DFT results

YTiBO5 in C2/c by r²SCAN shifted to the HSE06 gap -> refractive index at 589 nm (at 6° from a) 2.11, refractive index at 589 nm (along b) 2.14, refractive index at 589 nm (nearly perpendicular to the ab plane) 2.18
Cs2TaNiSe4 in No. 15 by r²SCAN+rVV10 shifted to the HSE06 gap -> refractive index at 589 nm (along c) 2.10, refractive index at 589 nm (perpendicular to the bc plane) 2.21, refractive index at 589 nm (along b) 2.40
SrPuGeO5 in C2/c by r²SCAN shifted to the HSE06 gap -> refractive index at 589 nm (nearly perpendicular to the bc plane) 1.81, refractive index at 589 nm (along b) 1.83, refractive index at 589 nm (at 8° from c) 2.07
SrCaS2 in No. 194 by r²SCAN+rVV10 shifted to the HSE06 gap -> refractive index at 589 nm (across c) 2.18, refractive index at 589 nm (along c) 2.23
Cs2MgPu2S6 in No. 12 by r²SCAN+rVV10 shifted to the HSE06 gap -> refractive index at 589 nm (perpendicular to the ab plane) 2.18, refractive index at 589 nm (along b) 2.55, refractive index at 589 nm (along a) 3.13
K2BaBe2H8 in R-3m by r²SCAN shifted to the HSE06 gap -> refractive index at 589 nm (across c) 1.78, refractive index at 589 nm (along c) 1.76
C14H12CdN6O6 in No. 14 by r²SCAN+rVV10 shifted to the HSE06 gap -> refractive index at 589 nm (at 4° from c) 1.77, refractive index at 589 nm (along b) 1.91, refractive index at 589 nm (nearly perpendicular to the bc plane) 2.12
C30H30ClNO6S in No. 1 by r²SCAN+rVV10 shifted to the HSE06 gap -> refractive index at 589 nm (at 45° from a) 1.62, refractive index at 589 nm (at 13° from b) 1.77, refractive index at 589 nm (at 40° from c) 1.86
SnGe2Si in I-42d by r²SCAN shifted to the HSE06 gap -> refractive index at 589 nm (across c) 5.65, refractive index at 589 nm (along c) 5.84
GaHfF5 in C2/c by r²SCAN shifted to the HSE06 gap -> refractive index at 589 nm (along b) 1.62, refractive index at 589 nm (along c) 1.62, refractive index at 589 nm (perpendicular to the bc plane) 1.65
Rb3Ce2PuS6 in No. 12 by r²SCAN+rVV10 shifted to the HSE06 gap -> refractive index at 589 nm (nearly perpendicular to the ab plane) 1.98, refractive index at 589 nm (at 3° from a) 2.12, refractive index at 589 nm (along b) 2.14
K2LiGa3F12 in No. 166 by r²SCAN shifted to the HSE06 gap -> refractive index at 589 nm (across c) 1.39, refractive index at 589 nm (along c) 1.40
Ga2SeS2 in No. 44 by r²SCAN shifted to the HSE06 gap -> refractive index at 589 nm (along a) 2.53, refractive index at 589 nm (along b) 2.61, refractive index at 589 nm (along c) 2.61
Ba3CeU2O9 in No. 156 by r²SCAN+U shifted to the HSE06 gap -> refractive index at 589 nm (across c) 2.15, refractive index at 589 nm (along c) 2.09
C7H5N in C2/c by r²SCAN+rVV10 shifted to the HSE06 gap -> refractive index at 589 nm (at 15° from c) 1.52, refractive index at 589 nm (at 14° from a) 1.87, refractive index at 589 nm (along b) 2.27
AgBi5Nb4O18 in No. 8 by r²SCAN shifted to the HSE06 gap+SOC -> refractive index at 589 nm (along b) 2.41, refractive index at 589 nm (nearly perpendicular to the ab plane) 2.43, refractive index at 589 nm (at 9° from a) 2.46
Fe2O(BO3) warwickite in No. 14 by r²SCAN+U shifted to the HSE06 gap -> refractive index at 589 nm (at 9° from a) 2.17, refractive index at 589 nm (along b) 2.20, refractive index at 589 nm (nearly perpendicular to the ab plane) 2.27
YMg2Ti3S8 in No. 166 by r²SCAN shifted to the HSE06 gap -> refractive index at 589 nm (across c) 1.92, refractive index at 589 nm (along c) 2.58
K4OsO4 in No. 12 by r²SCAN shifted to the HSE06 gap -> refractive index at 589 nm (at 26° from a) 1.77, refractive index at 589 nm (at 32° from b) 1.99, refractive index at 589 nm (at 52° from c) 2.00
Ba2BiTaS6 in No. 12 by r²SCAN shifted to the HSE06 gap+SOC -> refractive index at 589 nm (nearly perpendicular to the bc plane) 3.74, refractive index at 589 nm (along b) 3.78, refractive index at 589 nm (at 5° from c) 4.01
Sr2BiAlO6 in No. 87 by r²SCAN shifted to the HSE06 gap -> refractive index at 589 nm (across c) 2.15, refractive index at 589 nm (along c) 2.13
Na2Al2SnS6 in C2/m by r²SCAN shifted to the HSE06 gap -> refractive index at 589 nm (perpendicular to the ab plane) 2.26, refractive index at 589 nm (along b) 2.46, refractive index at 589 nm (along a) 2.46
TaP2NCl12 in C2/c by r²SCAN+rVV10 shifted to the HSE06 gap -> refractive index at 589 nm (perpendicular to the bc plane) 1.89, refractive index at 589 nm (along b) 1.91, refractive index at 589 nm (along c) 1.91
BiMg2O2(PO4) in Cmcm by r²SCAN shifted to the HSE06 gap -> refractive index at 589 nm (along a) 1.87, refractive index at 589 nm (along b) 1.82, refractive index at 589 nm (along c) 1.90